{"formula": "HfNiGe", "sg": "Pnma", "xc": "r²SCANh", "computed bandgap energy [eV]": 0.00}
{"formula": "CrCd4Zn3Sn8Sb16", "sg": "#82", "xc": "r²SCAN+rVV10", "computed bandgap energy [eV]": 0.00}
{"formula": "orthorhombic BiSbSe3", "sg": "Pnma", "xc": "HSE06", "computed bandgap energy [eV]": 1.31}
{"formula": "nitrosyl fluoride (NOF)", "sg": "#19", "case": "start: r²SCAN", "xc": "GW (G0W0 from r²SCAN)", "computed bandgap energy [eV]": 7.49}